Relaxed structures from a DFT study of these cases:
- dimethylbis(methylcyclopentadienyl)hafnium adsorbed on a full inhibitor layer of aniline (bound by aniline → C6H6N* + ½ H2; 5.4 per nm²) on bare Cu(111)
- the reaction [C6H6N]* + Hf(MeCp)2Me2 → Me* + [C6H6N]Hf(MeCp)2Me (Hf(MeCp)2Me2 = dimethylbis(methylcyclopentadienyl)hafnium) at a full inhibitor layer of aniline (bound by aniline → C6H6N* + ½ H2; 5.4 per nm²) on bare Cu(111)
- the reaction Hf(MeCp)2Me2 → Hf(MeCp)2Me* + Me* (Hf(MeCp)2Me2 = dimethylbis(methylcyclopentadienyl)hafnium) at a full inhibitor layer of aniline (bound by aniline → C6H6N* + ½ H2; 5.4 per nm²) on bare Cu(111)
- dimethylbis(methylcyclopentadienyl)hafnium adsorbed on a full inhibitor layer of aniline (bound by aniline → C6H6N* + ½ H2; 5.4 per nm²), less one molecule per cell, on bare Cu(111)
- the reaction [C6H6N]* + Hf(MeCp)2Me2 → Me* + [C6H6N]Hf(MeCp)2Me (Hf(MeCp)2Me2 = dimethylbis(methylcyclopentadienyl)hafnium) at a full inhibitor layer of aniline (bound by aniline → C6H6N* + ½ H2; 5.4 per nm²), less one molecule per cell, on bare Cu(111)

They can include metastable forms and reference structures, such as a clean host or a free molecule. Learned potentials proposed many of the starting structures, and made any amorphous part.

A slab (C62Cu108H68HfN8), relaxed in r2SCAN+rVV10 with the first 54 atoms held:
247
Lattice="13.0813 0 0 -6.5407 11.3288 0 0 0 35" pbc="T T F"
Cu 2.907 0 6
Cu 7.267 0 6
Cu 11.628 0 6
Cu 0.727 1.259 6
Cu 5.087 1.259 6
Cu 9.448 1.259 6
Cu -1.454 2.518 6
Cu 2.907 2.518 6
Cu 7.267 2.518 6
Cu 0.727 3.776 6
Cu 5.087 3.776 6
Cu 9.448 3.776 6
Cu -1.454 5.035 6
Cu 2.907 5.035 6
Cu 7.267 5.035 6
Cu -3.634 6.294 6
Cu 0.727 6.294 6
Cu 5.087 6.294 6
Cu -1.454 7.553 6
Cu 2.907 7.553 6
Cu 7.267 7.553 6
Cu -3.634 8.811 6
Cu 0.727 8.811 6
Cu 5.087 8.811 6
Cu -5.814 10.07 6
Cu -1.453 10.07 6
Cu 2.907 10.07 6
Cu 1.454 0 8.055
Cu 5.814 0 8.055
Cu 10.174 0 8.055
Cu -0.727 1.259 8.055
Cu 3.634 1.259 8.055
Cu 7.994 1.259 8.055
Cu 1.454 2.518 8.055
Cu 5.814 2.518 8.055
Cu 10.174 2.518 8.055
Cu -0.727 3.776 8.055
Cu 3.634 3.776 8.055
Cu 7.994 3.776 8.055
Cu -2.907 5.035 8.055
Cu 1.454 5.035 8.055
Cu 5.814 5.035 8.055
Cu -0.727 6.294 8.055
Cu 3.634 6.294 8.055
Cu 7.994 6.294 8.055
Cu -2.907 7.553 8.055
Cu 1.454 7.553 8.055
Cu 5.814 7.553 8.055
Cu -5.087 8.811 8.055
Cu -0.727 8.811 8.055
Cu 3.634 8.811 8.055
Cu -2.907 10.07 8.055
Cu 1.454 10.07 8.055
Cu 5.814 10.07 8.055
Cu 8.681 0.008 10.051
Cu 6.539 1.224 10.071
Cu 10.894 1.244 10.101
Cu 2.172 1.275 10.137
Cu 4.355 2.491 10.089
Cu 8.725 2.521 10.077
Cu 10.902 3.743 10.086
Cu 2.185 3.765 10.108
Cu 6.493 3.761 10.09
Cu 0.017 5.035 10.078
Cu 4.323 5.002 10.133
Cu 8.747 5.01 10.131
Cu -2.231 6.286 10.099
Cu 2.187 6.311 10.128
Cu 6.558 6.282 10.089
Cu 0.005 7.521 10.096
Cu 4.356 7.535 10.088
Cu -2.177 8.804 10.088
Cu 2.168 8.798 10.059
Cu 4.369 10.033 10.082
Cu -4.351 10.056 10.112
Cu -6.525 11.312 10.098
Cu -2.214 11.292 10.14
Cu -0.03 2.466 10.161
Cu -4.357 7.562 10.167
Cu 6.525 8.748 10.164
Cu -0.025 10.089 10.163
Cu 5.146 1.186 12.038
Cu 9.42 1.198 12.045
Cu 7.263 2.479 12.012
Cu -1.44 5.041 12.016
Cu 2.813 10.136 11.968
Cu 0.699 3.741 12.06
Cu 7.252 4.953 12.058
Cu 5.107 6.25 12.054
Cu -1.42 7.5 12.055
Cu 0.733 8.786 12.061
Cu 7.26 10.004 12.07
Cu 5.072 11.296 12.073
Cu 2.852 0.062 12.186
Cu 2.977 2.591 12.168
Cu 5.123 3.738 12.236
Cu 9.457 3.74 12.205
Cu 2.847 5.134 12.179
Cu 2.966 7.668 12.152
Cu -3.565 8.834 12.19
Cu 5.137 8.788 12.239
Cu -1.417 10.011 12.232
Cu 0.689 1.222 12.278
Cu 11.605 2.49 12.266
Cu 0.707 6.288 12.254
Cu 9.449 6.259 12.266
Cu 7.279 7.45 12.294
H 8.496 1.326 13.639
N 10.467 3.198 13.843
N 4.006 3.286 13.833
N 1.86 5.852 13.846
N 3.881 8.548 13.784
N -2.528 9.48 13.842
N 1.859 0.728 13.855
N 8.386 6.863 13.895
H 5.447 0.974 14.048
H 7.356 4.331 13.997
H -1.539 6.941 14.006
H 3.446 9.453 13.969
H 0.611 3.451 14.098
H 3.523 4.131 14.134
H 2.317 6.715 14.131
H 7.068 9.682 14.061
H 2.332 1.577 14.16
H -4.302 7.739 14.236
H -2.963 10.342 14.167
H -2.115 3.968 14.282
H 5.184 6.231 14.354
C 9.095 1.313 14.573
C 10.005 2.347 14.843
C 1.489 0.043 15.025
C 5.17 1.454 14.996
C 4.446 2.65 15.001
C 0.832 3.969 15.037
C 7.669 4.755 14.959
C 1.468 5.214 15.026
C 8.187 6.053 15.025
C -1.623 7.476 14.958
C 4.172 8.013 15.047
C -2.14 8.775 14.995
C -5.734 10.153 15.01
C 4.846 6.802 15.222
H 1.448 10.964 15.287
C 8.691 0.419 15.552
H 7.148 2.956 15.991
H -0.919 5.78 16.048
C 7.537 3.961 16.087
C -1.274 6.799 16.114
H 6.492 8.553 16.135
H 3.282 9.674 16.067
H -0.449 11.239 16.148
C 5.558 0.849 16.182
H 0.001 2.382 16.193
C 10.411 2.5 16.177
C 0.48 3.351 16.227
C 3.779 8.722 16.192
C 6.995 9.508 16.184
C 1.827 0.577 16.278
H 2.388 1.501 16.324
C 4.138 3.214 16.251
H 3.568 4.134 16.285
C 1.727 5.821 16.266
C 8.539 6.534 16.297
H 2.193 6.797 16.291
C -2.31 9.36 16.259
H -2.76 10.342 16.331
H 11.037 3.344 16.438
H -4.148 7.539 16.391
C 5.126 6.337 16.499
H 5.668 5.411 16.612
C 9.143 0.557 16.858
C 9.992 1.619 17.16
C 7.902 4.45 17.337
C 5.252 1.419 17.413
C 4.54 2.613 17.433
C 8.396 5.745 17.428
C -1.384 7.421 17.353
C -1.908 8.705 17.414
C -5.793 10.078 17.418
C 0.758 3.955 17.451
C 1.387 5.196 17.454
C 4.05 8.249 17.464
C -5.1 11.281 17.455
C 4.732 7.049 17.627
H 2.276 11.199 17.63
H 10.322 1.774 18.181
H 7.797 3.825 18.217
H -1.07 6.893 18.247
H 5.551 0.931 18.332
H 3.734 8.824 18.328
H 6.98 9.581 18.329
H 1.697 0.413 18.403
H 4.281 3.08 18.377
H 0.499 3.456 18.378
H 1.619 5.699 18.386
H 8.678 6.156 18.391
H -2.018 9.216 18.37
H 4.962 6.668 18.615
H -3.868 8.35 19.404
H 3.529 0.083 19.63
H 7.572 7.953 19.891
H -2.906 5.884 20.292
C -4.55 8.337 20.255
H -0.993 7.272 20.381
H 0.948 5.972 20.608
H 3.408 6.039 20.639
H -4.695 9.366 20.582
C -2.594 11.267 20.632
H 4.611 0.791 20.827
C 1.461 6.907 20.802
C 2.847 6.946 20.832
Cu -1.673 9.62 20.778
N -0.713 7.996 21.037
C 0.706 8.059 21.045
C 3.513 8.135 21.113
H 4.596 8.165 21.136
C -3.331 6.25 21.218
H 3.116 0.019 21.344
C 1.381 9.254 21.31
C 2.77 9.286 21.348
C -4.072 7.455 21.36
H 0.809 10.162 21.465
H 3.272 10.225 21.551
H -0.544 5.247 22.394
C 9.769 5.58 22.462
H 10.24 4.633 22.666
C 8.625 7.543 22.718
Hf -1.959 7.654 22.826
H -0.869 10.639 22.985
H 8.045 8.346 23.149
C -0.587 5.912 23.263
H 0.432 6.271 23.443
C 9.083 6.382 23.397
C -1.166 9.88 23.691
H -3.354 10.237 23.855
H -0.875 5.293 24.118
H 0.729 8.801 24.13
C -2.486 9.67 24.153
C -0.33 8.923 24.304
H 8.932 6.15 24.44
C -2.447 8.602 25.086
C -1.115 8.139 25.192
H -3.29 8.212 25.637
H 0.278 6.619 25.786
C -0.61 7.124 26.161
H -1.364 6.368 26.382
H -0.345 7.613 27.102

A slab (C43Cu108H45N7), relaxed in r2SCAN+rVV10 with the first 54 atoms held:
203
Lattice="13.0813 0 0 -6.5407 11.3288 0 0 0 35" pbc="T T F"
Cu 2.907 0 6
Cu 7.267 0 6
Cu 11.628 0 6
Cu 0.727 1.259 6
Cu 5.087 1.259 6
Cu 9.448 1.259 6
Cu -1.454 2.518 6
Cu 2.907 2.518 6
Cu 7.267 2.518 6
Cu 0.727 3.776 6
Cu 5.087 3.776 6
Cu 9.448 3.776 6
Cu -1.454 5.035 6
Cu 2.907 5.035 6
Cu 7.267 5.035 6
Cu -3.634 6.294 6
Cu 0.727 6.294 6
Cu 5.087 6.294 6
Cu -1.454 7.553 6
Cu 2.907 7.553 6
Cu 7.267 7.553 6
Cu -3.634 8.811 6
Cu 0.727 8.811 6
Cu 5.087 8.811 6
Cu -5.814 10.07 6
Cu -1.453 10.07 6
Cu 2.907 10.07 6
Cu 1.454 0 8.055
Cu 5.814 0 8.055
Cu 10.174 0 8.055
Cu -0.727 1.259 8.055
Cu 3.634 1.259 8.055
Cu 7.994 1.259 8.055
Cu 1.454 2.518 8.055
Cu 5.814 2.518 8.055
Cu 10.174 2.518 8.055
Cu -0.727 3.776 8.055
Cu 3.634 3.776 8.055
Cu 7.994 3.776 8.055
Cu -2.907 5.035 8.055
Cu 1.454 5.035 8.055
Cu 5.814 5.035 8.055
Cu -0.727 6.294 8.055
Cu 3.634 6.294 8.055
Cu 7.994 6.294 8.055
Cu -2.907 7.553 8.055
Cu 1.454 7.553 8.055
Cu 5.814 7.553 8.055
Cu -5.087 8.811 8.055
Cu -0.727 8.811 8.055
Cu 3.634 8.811 8.055
Cu -2.907 10.07 8.055
Cu 1.454 10.07 8.055
Cu 5.814 10.07 8.055
Cu 8.684 0.008 10.052
Cu 6.541 1.223 10.072
Cu 10.893 1.246 10.102
Cu 2.171 1.275 10.128
Cu 4.353 2.491 10.094
Cu 8.723 2.522 10.078
Cu 10.901 3.747 10.085
Cu 2.185 3.765 10.111
Cu 6.488 3.758 10.093
Cu 0.018 5.036 10.08
Cu 4.323 4.998 10.141
Cu 8.744 5.013 10.13
Cu -2.228 6.287 10.101
Cu 2.188 6.309 10.132
Cu 6.558 6.282 10.089
Cu 0.007 7.52 10.098
Cu 4.358 7.533 10.087
Cu -2.173 8.804 10.088
Cu 2.171 8.796 10.06
Cu 4.37 10.033 10.081
Cu -4.35 10.055 10.108
Cu -6.527 11.313 10.096
Cu -2.212 11.293 10.137
Cu -0.031 2.47 10.158
Cu -4.355 7.563 10.162
Cu 6.526 8.748 10.16
Cu -0.02 10.088 10.161
Cu 5.149 1.189 12.038
Cu 9.419 1.195 12.049
Cu 7.254 2.48 12.016
Cu -1.436 5.046 12.02
Cu 2.817 10.133 11.968
Cu 0.7 3.745 12.065
Cu 7.243 4.949 12.055
Cu 5.109 6.245 12.058
Cu -1.416 7.501 12.062
Cu 0.738 8.785 12.061
Cu 7.259 10.006 12.064
Cu 5.071 11.296 12.073
Cu 2.849 0.064 12.17
Cu 2.967 2.584 12.167
Cu 9.454 3.743 12.196
Cu 2.851 5.129 12.19
Cu 2.971 7.665 12.152
Cu -3.554 8.838 12.183
Cu 5.141 8.787 12.234
Cu -1.406 10.015 12.228
Cu 0.682 1.228 12.262
Cu 11.606 2.498 12.26
Cu 5.101 3.729 12.271
Cu 0.714 6.288 12.265
Cu 9.461 6.265 12.258
Cu 7.287 7.447 12.285
H 8.494 1.329 13.62
N 1.857 0.726 13.831
N 10.466 3.207 13.833
N 3.897 8.532 13.783
N -2.517 9.52 13.834
N 3.929 3.232 13.879
N 1.868 5.863 13.859
N 8.416 6.887 13.881
H 7.409 4.346 13.962
H 3.461 9.433 13.978
H 7.252 9.583 14.009
H 5.163 0.819 14.078
H 2.298 1.589 14.143
H 0.538 3.514 14.148
H 2.346 6.719 14.13
H -1.37 7.055 14.079
H -2.99 10.372 14.132
H 3.456 4.084 14.178
H -4.265 7.757 14.226
H -2.133 3.984 14.28
H 5.209 6.208 14.323
C 9.126 1.291 14.533
C 10.017 2.338 14.82
C 7.725 4.765 14.926
C 1.448 0.045 14.989
C 5.092 1.387 15.013
C 4.413 2.622 15.035
C 8.232 6.065 15.004
C -1.559 7.581 15.021
C 4.216 7.994 15.038
C -2.147 8.85 15.016
C -5.682 10.109 14.96
C 0.797 4.025 15.082
C 1.475 5.246 15.052
C 4.891 6.782 15.198
H 1.523 10.904 15.222
C 8.746 0.371 15.5
H 7.244 2.947 15.93
C 7.615 3.957 16.043
C 5.669 0.862 16.147
H 6.6 8.465 16.06
C 7.015 9.461 16.122
H 3.366 9.66 16.078
H -0.366 11.238 16.095
C 1.655 0.627 16.247
C 10.415 2.482 16.157
H -0.846 5.932 16.174
C -1.254 6.933 16.207
C 3.856 8.704 16.192
H 2.153 1.588 16.309
H -0.065 2.479 16.267
C 4.246 3.24 16.281
C 0.446 3.431 16.284
H 3.681 4.162 16.341
C 1.775 5.852 16.285
C 8.592 6.534 16.277
H 2.272 6.813 16.293
C -2.414 9.441 16.261
H -2.908 10.404 16.296
H 11.012 3.343 16.431
H -4.104 7.541 16.379
C 5.204 6.319 16.468
H 5.759 5.399 16.567
C 9.198 0.5 16.807
C 10.018 1.579 17.127
C 7.985 4.434 17.297
C 1.217 0.007 17.408
C 5.631 1.557 17.372
C 4.879 2.751 17.428
C 8.468 5.733 17.401
C -1.48 7.552 17.432
C -2.065 8.813 17.449
C 7.172 10.078 17.358
C 0.766 4.029 17.499
C 1.434 5.249 17.484
C 4.157 8.231 17.457
C 4.839 7.029 17.606
H 2.352 11.12 17.568
H 6.317 1.275 18.168
H 10.342 1.728 18.151
H 7.905 3.796 18.169
H 4.907 3.387 18.309
H 3.876 8.818 18.325
H 6.853 9.576 18.263
H 1.367 0.504 18.357
H 0.509 3.545 18.434
H 1.689 5.747 18.413
H 8.763 6.134 18.364
H -1.227 7.043 18.354
H -2.278 9.317 18.386
Cu 4.042 1.135 18.598
H 5.102 6.654 18.588
H -3.761 10.703 19.908
C 3.163 0.38 20.11
H 2.313 0.992 20.435
H 3.848 0.31 20.962

A molecule (C19H23HfN), relaxed in r2SCAN+rVV10:
44
C19H23HfN
N 0.603 -0.268 -1.259
C 1.824 0.352 -1.491
C 2.814 0.384 -0.498
C 4.023 1.028 -0.719
C 4.291 1.639 -1.938
C 3.33 1.588 -2.942
C 2.115 0.958 -2.724
H 0.185 -0.516 -2.146
H 2.633 -0.138 0.433
H 4.772 1.034 0.065
H 5.239 2.134 -2.109
H 3.525 2.049 -3.904
H 1.365 0.936 -3.51
Hf -0.681 -0.43 0.378
C -3.079 -0.561 -0.324
C -2.354 -0.969 -1.467
C -2.353 -0.289 -2.798
C -1.703 -2.186 -1.135
C -2.042 -2.533 0.19
C -2.889 -1.525 0.698
H -3.685 0.329 -0.252
H -2.298 0.796 -2.703
H -3.269 -0.526 -3.346
H -1.519 -0.619 -3.42
H -1.045 -2.743 -1.786
H -1.693 -3.399 0.728
H -3.314 -1.493 1.69
C -1.729 1.199 1.978
C -0.56 0.769 2.643
C -0.493 0.067 3.958
C 0.545 1.223 1.874
C 0.062 1.936 0.759
C -1.351 1.906 0.806
H -2.74 1.014 2.309
H -0.454 0.793 4.774
H 0.395 -0.56 4.029
H -1.367 -0.565 4.121
H 1.582 1.053 2.116
H 0.666 2.378 -0.018
H -2.02 2.365 0.094
C 0.502 -1.942 1.562
H 1.434 -1.523 1.956
H -0.039 -2.364 2.416
H 0.774 -2.78 0.912

A slab (C56Cu108H62HfN7), relaxed in r2SCAN+rVV10 with the first 54 atoms held:
234
Lattice="13.0813 0 0 -6.5407 11.3288 0 0 0 30" pbc="T T F"
Cu 2.907 0 6
Cu 7.267 0 6
Cu 11.628 0 6
Cu 0.727 1.259 6
Cu 5.087 1.259 6
Cu 9.448 1.259 6
Cu -1.454 2.518 6
Cu 2.907 2.518 6
Cu 7.267 2.518 6
Cu 0.727 3.776 6
Cu 5.087 3.776 6
Cu 9.448 3.776 6
Cu -1.454 5.035 6
Cu 2.907 5.035 6
Cu 7.267 5.035 6
Cu -3.634 6.294 6
Cu 0.727 6.294 6
Cu 5.087 6.294 6
Cu -1.454 7.553 6
Cu 2.907 7.553 6
Cu 7.267 7.553 6
Cu -3.634 8.811 6
Cu 0.727 8.811 6
Cu 5.087 8.811 6
Cu -5.814 10.07 6
Cu -1.453 10.07 6
Cu 2.907 10.07 6
Cu 1.454 0 8.056
Cu 5.814 0 8.056
Cu 10.174 0 8.056
Cu -0.727 1.259 8.056
Cu 3.634 1.259 8.056
Cu 7.994 1.259 8.056
Cu 1.454 2.518 8.056
Cu 5.814 2.518 8.056
Cu 10.174 2.518 8.056
Cu -0.727 3.776 8.056
Cu 3.634 3.776 8.056
Cu 7.994 3.776 8.056
Cu -2.907 5.035 8.056
Cu 1.454 5.035 8.056
Cu 5.814 5.035 8.056
Cu -0.727 6.294 8.056
Cu 3.634 6.294 8.056
Cu 7.994 6.294 8.056
Cu -2.907 7.553 8.056
Cu 1.454 7.553 8.056
Cu 5.814 7.553 8.056
Cu -5.087 8.811 8.056
Cu -0.727 8.811 8.056
Cu 3.634 8.811 8.056
Cu -2.907 10.07 8.056
Cu 1.454 10.07 8.056
Cu 5.814 10.07 8.056
Cu 8.685 0 10.069
Cu 6.533 1.211 10.096
Cu 10.892 1.233 10.075
Cu 2.174 1.279 10.142
Cu -0.001 2.474 10.115
Cu 4.345 2.501 10.087
Cu 8.713 2.515 10.066
Cu 6.489 3.748 10.094
Cu 2.176 3.778 10.113
Cu 10.906 3.752 10.073
Cu 4.322 5.003 10.135
Cu 8.731 5.029 10.092
Cu 0.004 5.054 10.093
Cu -2.218 6.279 10.108
Cu 2.188 6.318 10.127
Cu 6.552 6.281 10.087
Cu 4.363 7.539 10.083
Cu 0.027 7.551 10.146
Cu -2.187 8.79 10.079
Cu 2.175 8.801 10.093
Cu -0.033 10.047 10.139
Cu 4.387 10.035 10.078
Cu -4.353 10.057 10.114
Cu -6.522 11.319 10.1
Cu -2.225 11.303 10.129
Cu -4.358 7.553 10.162
Cu 6.536 8.746 10.165
Cu 7.258 4.94 12.035
Cu 2.93 10.162 11.995
Cu 11.624 0.004 12.091
Cu 5.097 1.217 12.064
Cu 9.451 1.27 12.095
Cu 7.285 2.461 12.063
Cu 11.602 2.49 12.126
Cu 0.673 3.738 12.064
Cu 9.464 3.728 12.104
Cu -1.48 4.984 12.087
Cu 5.113 6.239 12.054
Cu -1.433 7.49 12.059
Cu 3.014 7.642 12.148
Cu 7.255 10.012 12.07
Cu 2.817 0.084 12.199
Cu 2.959 2.601 12.173
Cu 5.116 3.735 12.249
Cu 2.822 5.13 12.175
Cu 0.691 6.291 12.242
Cu -3.605 8.806 12.183
Cu 0.794 8.812 12.209
Cu 5.146 8.803 12.244
Cu -1.523 10.031 12.158
Cu 0.706 11.322 12.232
Cu 0.669 1.244 12.285
Cu 9.45 6.238 12.253
Cu 7.281 7.432 12.297
N 3.958 3.317 13.837
N 1.84 5.89 13.835
N 3.94 8.447 13.806
N -2.592 9.461 13.816
N 0.677 10.123 13.808
N 1.809 0.771 13.876
H 7.458 4.224 13.863
N 8.387 6.795 13.897
H -1.595 6.92 14.032
H 0.429 3.586 14.143
H 3.475 4.176 14.098
H 2.329 6.743 14.1
H 3.463 9.314 14.052
H -0.229 9.741 14.076
H 7.158 9.662 14.064
H -3.02 10.33 14.133
H 5.391 1.02 14.204
H 2.26 1.633 14.178
H 8.916 0.823 14.331
H 5.198 6.062 14.251
H -4.336 7.67 14.276
C 7.836 4.583 14.828
C 1.477 0.067 15.043
C 4.351 2.722 15.048
C 1.403 5.306 15.029
C 8.279 5.901 14.973
C -1.695 7.472 14.973
C 4.367 7.904 15.031
C -2.217 8.77 14.983
C -5.646 10.125 15.018
C 1.337 10.395 15.022
C 5.08 1.532 15.119
C 0.689 4.104 15.071
C 4.985 6.657 15.144
C 8.715 0.177 15.185
H 7.457 2.679 15.722
C 7.813 3.688 15.886
H 0.429 8.73 16.036
H -1.039 5.788 16.103
C -1.378 6.813 16.149
H 6.804 8.405 16.109
H 3.752 9.64 16.126
H 3.426 4.259 16.233
C 1.694 5.939 16.25
H 2.242 6.876 16.247
C 4.157 8.642 16.204
C -2.396 9.381 16.233
C 7.218 9.401 16.177
C 1.051 9.61 16.151
C 1.791 0.605 16.302
C 5.454 1.002 16.346
H -0.293 2.632 16.265
C 3.997 3.341 16.258
C 0.272 3.558 16.276
C 8.645 6.303 16.268
H -2.817 10.376 16.274
H 6.028 0.088 16.376
C 9.198 0.526 16.441
H 2.256 1.582 16.359
C 5.35 6.161 16.389
H -4.112 7.323 16.431
H 9.819 1.409 16.546
H 5.844 5.203 16.451
C 8.213 4.095 17.154
C 8.617 5.415 17.332
C -1.532 7.444 17.38
C 4.487 8.129 17.446
C -2.048 8.733 17.409
C -5.536 9.94 17.417
C 1.509 9.982 17.405
C 5.109 1.632 17.536
C 4.377 2.811 17.48
C 0.576 4.189 17.48
C 1.29 5.384 17.451
C -4.983 11.214 17.465
C 5.083 6.878 17.55
C 2.306 11.113 17.564
H 8.193 3.395 17.982
H -0.461 1.363 18.308
H 8.924 5.766 18.312
H -1.28 6.92 18.295
H 4.297 8.732 18.328
H 1.243 9.373 18.263
H 7.385 9.361 18.319
H 1.852 0.317 18.415
H 4.097 3.334 18.39
H 0.25 3.766 18.421
H 1.522 5.91 18.37
H -2.197 9.246 18.353
H 9.204 0.083 18.541
H 5.416 1.207 18.485
H 5.366 6.469 18.514
H 10.911 3.422 18.652
C 11.817 1.423 19.028
C 10.911 2.491 19.2
H 1.85 2.251 19.457
C 11.474 0.411 19.964
H 5.418 10.779 20.064
C 10.019 2.139 20.24
H 1.974 4.881 20.201
H -0.535 5.054 20.218
C 1.627 2.137 20.509
H 9.227 2.761 20.633
C 10.347 0.842 20.705
H -5.352 11.288 20.719
H -2.08 4.814 21.021
C -1.012 4.576 21.081
C 1.293 0.93 21.177
C 2.163 4.57 21.228
H 2.26 10.786 21.182
Hf -0.745 2.357 21.27
H 3.243 4.626 21.396
C 1.684 3.179 21.469
C 9.581 0.029 21.693
H 1.685 5.287 21.895
H -0.615 5.066 21.977
H 3.683 10.646 22.212
H 9.095 0.655 22.441
C 1.101 1.23 22.541
C 1.332 2.615 22.716
H 10.292 2.545 23.203
H 0.804 0.536 23.311
C 11.329 2.196 23.264
H 1.247 3.158 23.646
H 11.302 1.187 23.688
H -1.235 2.828 23.993
